alpha-quartz silicon dioxide, pair made of Cu in an interstitial position and Si-site C (Cu_i–C_Si), ground-state configuration in each charge state by HSEsol (remark: not checked against measurements) => E(2+/+) - E_VBM 1.84 eV, pressure coefficient of ε(+2/+1) − EV -88 meV/GPa, d(EC − ET)/dp, +2/+1 level 192 meV/GPa
freestanding ZrO2 membrane with (101) faces and 8 cation layers, derived from the polar oIII polymorph (Pca2_1), polar c direction, ε∥ = +1.5% (biaxial), each 38 Å² cell carrying 1 extra OH⁻ on its positive surface and 1 extra H⁺ on its negative surface by r2SCAN+rVV10 (remark: not checked against measurements) => avg. cation Bader charge, cation layer no. 7 from positive polar face 2.68 e, avg. cation Bader charge, cation layer no. 8 from positive polar face 2.61 e
zinc-blende InAs, erbium dopant on an indium site, using elemental reference phases for the atomic chemical potentials by HSE06 hybrid DFT (remark: the guest's 4f shell is frozen; not checked against measurements) => defect formation energy at mid-gap -1.18 eV, stable charge state q at midgap EF 0.00 e, formation energy (charge 0, Fermi level at VBM) -1.18 eV
amorphous InGaZnO4 generated with a cooling rate of 270 K/ps, O atom (bonded to 2 In and 1 Zn; 3.29 Å from the defect) at an O vacancy holding one H (charge +1; as H on metal; the missing O was bonded to 1 In, 1 Ga and 1 Zn; nearest metals Ga at 1.8 Å, Zn at 1.9 Å, In at 2.2 Å, Zn at 3.2 Å and Ga at 3.2 Å) by r2SCAN meta-GGA (remark: such values missed their lab check; a learned potential made the glass) => NQCC C_Q for ¹⁷O 3.19 MHz, asymmetry ηQ of the quadrupole coupling tensor 0.45
YCo2Si2 (I4/mmm), averaged over orientations, single crystal with fully diffuse surfaces by RPBE + a Boltzmann size-effect model (remark: not checked against measurements; its bulk resistivity comes from a calculation that missed its lab check) => resistivity of a 5 nm wide square wire at 295 K 46.2 μΩ cm, resistivity of a 10 nm wide square wire at 295 K 31.0 μΩ cm, resistivity of a 20 nm wide square wire at 295 K 23.2 μΩ cm, resistivity of a 50 nm wide square wire at 295 K 18.7 μΩ cm
zinc-blende Si0.5Ge0.5, pair made of a Si monovacancy and Ge-site B (V_Si–B_Ge), ordered alloy, ground-state structure in each charge state by r2SCAN meta-GGA (remark: not checked against measurements) => E(+/0) - E_VBM 0.01 eV, pressure coefficient of ε(+1/0) − EV -20 meV/GPa, d(EC − ET)/dp, +1/0 level 2 meV/GPa
180° domain boundary on (21-30) in wurtzite ZnO, IDB* inversion domain boundary, kinks every 2½ unit cells, wall step by motion of these kinks, biaxial strain of -4% normal to the c axis by r2SCAN+rVV10 (remark: not checked against measurements) => domain wall energy 270.1 mJ/m², Peierls barrier of the domain wall per unit area 151.1 mJ/m², polarisation change across the domain wall 207.7 μC/cm²
an O vacancy near the interface of amorphous HfO2 on amorphous InGaZn4O7, 1.0 Å into the amorphous HfO2 from interface 1, total charge 0, reaction: the O vacancy + H2 → 2 H on its cations by r2SCAN+rVV10 (remark: one path at one site in one model; not checked against measurements) => Ea (forward) 0.07 eV, reverse activation energy 1.54 eV, ΔE = E_final − E_initial -1.47 eV
clean TiN(100) vs. a-SiO2 with 4.1 OH/nm², initial uptake of (2,4-dimethylpentadienyl)(ethylcyclopentadienyl)ruthenium after the inhibitor ethanol (100 Pa; a layer with a one-molecule gap in each cell wherever it stays), precursor pressure of 10 Pa by transition-state theory on rev-vdW-DF2//r2SCAN+rVV10 (no better than guessing on published processes) (remark: this method missed its lab check on sticking probabilities; first steps on ideal surfaces, not a film's selectivity; one patch of a glass that a learned potential made; the limits are for a further step that takes 1 s or no time; the slab has a lower form; this approach missed its lab check on selectivity; uptake on SiO2 is rough; uptake on TiN(100) is rough) => lower-bound log₁₀ uptake-rate ratio, TiN(100)/SiO2, at 150 °C -53.0, upper end of the estimated range of log10 of the TiN(100)-to-SiO2 uptake rate ratio at 150 °C -43.6
neutral Ba atom interacting with a neutral Tl atom in vacuum, lowest potential curve found, separated-atom asymptote set to zero by scalar-relativistic PBE0 (remark: not checked against measurements; lacks spin-orbit coupling, which matters here) => pair interaction energy at an interatomic distance of 2 Å 9.084 eV, pair interaction energy at an interatomic distance of 2.2 Å 4.395 eV, pair interaction energy at an interatomic distance of 2.4 Å 1.760 eV, pair interaction energy at an interatomic distance of 2.6 Å 0.346 eV, pair interaction energy at an interatomic distance of 2.8 Å -0.360 eV
PF3 on N/Mo(110) at an N precoverage of 4.6 atoms/nm², lateral cell area: 1.75 nm² by rev-vdW-DF2 (remark: the search may have missed a lower arrangement of the layer) => minimum bond length from adsorbed-species phosphorus to surface molybdenum 2.36 Å, F–P bond distance in the adsorbate 1.59 Å
gas-phase reaction CH3C(NH)NH2 → CH2C(NH)NH2 + H by rev-vdW-DF2//PBE0-D3(BJ) (remark: not checked against measurements) => ΔrH(298 K) 393.3 kJ mol⁻¹
gaseous InCl2(OSiMe3)⁻, doublet, anion of: dichloro(trimethylsiloxo)indium by ωB97X-D3(BJ) => stockholder (Hirshfeld) charge on In 0.33 e, Hirshfeld charge on each Cl atom -0.39 e, Hirshfeld charge on the trimethylsiloxo ligand -0.54 e, Hirshfeld spin population on the In atom 0.72, per-atom Cl Hirshfeld spin population 0.10, Hirshfeld spin population on the trimethylsiloxo ligand 0.07
RhZn (Pm-3m), r2SCAN structure by HSE06 + Boltzmann transport with a constant mean free path (remark: the same calculation in r2SCAN missed its lab check) => apparent carrier concentration from the magnitude of the mean Hall coefficient at 295 K 4.64 ×10²² cm⁻³, 295 K Hall mobility per nm of MFP 1.84 cm2/V·s
gas-phase reaction Zn(acac)2(NH3) → Zn(acac)2 + NH3, acac: acetylacetonato by PBE0-D3(BJ) => reactant Zn-N distance to the leaving group 2.112 Å, cumulative Wiberg-Mayer bond order of the leaving ligand to the remaining fragment 0.21, relaxed stretching force constant of the bond being broken 74 N/m, q_Bader(LG), reactant (LG = leaving group) 0.12 e, unrelaxed electronic dissociation energy 100 kJ mol⁻¹
gas-phase reaction TiCp2(OEt)2 → TiCp2(OEt) + OEt by a collision-limit estimate on ωB97M-V//PBE0-D3(BJ) (remark: not checked against measurements; unsure, as CCSD(T) disagrees) => log10(k∞,max/s⁻¹) at 200 °C -7.6, log10(k∞,max/s⁻¹) at 300 °C -2.6, log10(k∞,max/s⁻¹) at 400 °C 0.9
reaction Me-amd* → CH3CNCH3* + CH3N* on Ni/Si-terminated NiSi(111), Me-amd: N,N'-dimethylacetamidinate by RPBE//rev-vdW-DF2 => transition-state energy relative to the adsorbed reactant 0.65 eV
one Ga-for-Si substitution 6.1 Å deep in CoSi2(111) with Si termination by r2SCAN+rVV10 on rescaled rev-vdW-DF2 geometries (remark: the same calculation in rev-vdW-DF2 missed its lab check on pure metals; the thin clean slab is slightly more stable with its upper planes slid) => ΔE_sub (Ga from GaH3(g) − 3/2 H2(g), Si to Si(s)) -0.83 eV
initially bare anatase TiO2(101), after replacing 7.8 O per nm² by S, A = 1.16 nm² per surface cell by r2SCAN+rVV10 => modification-induced vacuum level shift, measured against the potential deep inside the slab 0.87 eV
interstitial H near the interface of a-SiO2 on a-InGaZnO4 (interface model 2), 1.5 Å into the amorphous SiO2 from interface 1, bonded to 1 O at charge +1, bonded to 1 O at charge -1, Fermi level at the VBM of amorphous InGaZnO4, against H2 molecules by r2SCAN meta-GGA (remark: one site in one model; the H stays a proton, with its electrons on the stack's own atoms; not checked against measurements) => E_form(q = 0) 0.85 eV
gas-phase reaction Nb(iBu)F4 → NbF4 + iBu by a collision-limit estimate on r2SCAN-D4//PBE0-D3(BJ) (remark: not checked against measurements) => log10(k∞,max/s⁻¹) at 200 °C -4.5, log10(k∞,max/s⁻¹) at 300 °C -0.3, log10(k∞,max/s⁻¹) at 400 °C 2.7
clean (100) face of silicon with p(2×2)-ordered buckled dimers, band of the wag of CH2 bonded to C and N (mixed with the umbrella of CH3 bonded to C; 3 modes per cell) at the reacting site after the step Hf(NEtMe)4 → Hf(NEtMe)3* + NEtMe*, A_cell = 1.2 nm² by r2SCAN+rVV10 (remark: the product may have lower forms) => position of the band's lowest-lying mode in the harmonic approximation 1367 cm^-1, harmonic vibrational frequency of the band's highest mode 1381 cm^-1
a Pt vacancy in a stack of monoclinic HfO2(010) between Pt(111) electrodes, in the electrode's outer plane at interface 1, at a site bonded to 1 O + 9 Pt, 9.4×10¹³ per cm² by DFT (PBEsol) (remark: one site in one model; not checked against measurements) => formation energy at the electrode's Fermi level (against fcc Pt) 1.37 eV
Cl at the Σ9 (114)[1-10] symmetric tilt grain boundary in fcc Cu, replacing Cu, 3.69 solute atoms per nm² by r2SCAN + Landauer transport (remark: this method missed its lab check on pure metals' clean boundaries; a lower structure may exist; the solute changed the boundary's structure; may not be converged; the boundary changed form in its last relaxation) => additional specific resistance due to the solute 0.331 fΩ m², area-normalized resistance 0.449 fΩ m², mean electron reflectivity 33.7 %, Landauer conductance per unit cross-sectional area 0.7510 ×10¹⁵ S/m²